lanthanum platinum germanide (LaPtGe2) (Immm, No. 71)
functional: r²SCAN
ΔEf: -0.99 eV per atom

Li2MgNiF6 (R3)
functional: r2SCAN+U
average spin moment per Ni atom including induced moments: 2 μ_B

strontium uranium vanadium sulfide (Sr2UVS6) (P-1, No. 2)
functional: r²SCAN
volume per atom: 23.5 Å³ per atom

BaHgS2 (Pmc21)
functional: r2SCAN+rVV10
Hg–S nearest-neighbor distance: 2.35 angstrom
Ba–S nearest-neighbor distance: 3.16 angstrom

copper osmium chloride (CuOsCl6) (C2/m, No. 12)
functional: r2SCAN+rVV10
ΔE to next VB (same spin): 0.38 eV

K-Hg compound KHg (P-1, No. 2)
functional: r²SCAN
real relative permittivity (n² − k²) at 633 nm: -4.1
imaginary part of the dielectric function at 633 nm: 2.8

yttrium bismuth selenide (Y3BiSe6) (P2_1/m, No. 11)
functional: r2SCAN+SOC
spin-orbit-induced spin splitting in the valence band: 0.00 meV
VB spin-splitting coefficient α: 0.00 eV Å
CB spin splitting: 0.00 meV
spin-splitting coefficient α for conduction electrons: 0.00 eV Å

orthorhombic LaFeO3 (Pnma, No. 62)
functional: r2SCAN+U
ΔE to next VB (same spin): 0.00 eV

Sc-Au-Al compound Sc5Au4Al (P4/mmm, No. 123)
functional: r²SCAN
electron occupation of the 3d subshell per scandium atom: 1.9
mean energy of the filled scandium 3d states measured from the Fermi level: -2.33 eV
electron occupation of the 5d subshell per gold atom: 9.6
mean energy of the filled gold 5d states measured from the Fermi level: -5.22 eV
electron occupation of the 3p subshell per aluminum atom: 2.6
mean energy of the filled aluminum 3p states measured from the Fermi level: -2.58 eV

Y-Pd-Al compound Y5Pd4Al (P4/mmm, No. 123)
functional: r²SCAN
interband contribution to ε2 at 0.5 eV: 70
interband contribution to ε2 at 0.75 eV: 35
interband contribution to ε2 at 1 eV: 19
interband contribution to ε2 at 1.25 eV: 17
interband contribution to ε2 at 1.5 eV: 16
interband contribution to ε2 at 2 eV: 12

Ca-Cu-In compound CaCu5In7 (Imm2, No. 44)
functional: r²SCAN
free-carrier plasma frequency: 5.27 eV
root-mean-square Fermi velocity: 8.61 ×10⁵ m/s
bulk resistivity × electron mean free path: 16.1 ×10⁻¹⁶ Ω m²
minimum plasma energy ħω_p: 5.08 eV
ωp,max: 5.54 eV
resistivity × MFP along the best axis: 14.5 ×10⁻¹⁶ Ω m²

Fe4Ni2GeSi (P-4m2, No. 115)
functional: r²SCAN
bulk elastic modulus: 198 GPa

Tl4SiS4 (Cc, No. 9)
functional: r2SCAN+rVV10 shifted to the HSE06 gap
calculated optical absorption onset relative to Eg: 0.28 eV
absorption threshold for vertical transitions at α = 10 μm⁻¹: 2.98 eV
coefficient of direct absorption for 589 nm light: 0.00 per μm
ideal solar cell efficiency η (thickness L = 0.5 μm, direct absorption): 7.6 %

Sc-Zr-Fe compound ScZr6Fe2 (C2/m, No. 12)
functional: r²SCAN
largest sphere-integrated spin magnetic moment: 1.61 μ_B

Mn-Co compound MnCo3 (P-6m2, No. 187)
functional: r²SCAN
electronic DOS at the Fermi energy: 0.82 per eV per atom

Hf-Ir-Sn compound Hf2Ir3Sn2 (R3m, No. 160)
functional: r²SCAN
volumetric mass density: 14.8 g/cc